DFT results

Compound; Space group; System; Functional; Computed minimum direct band gap [eV]
ordered Ge0.5Si0.5O2(010) slab; P2_1/c; 4.4 Å slab; HSE06@PBE; 4.803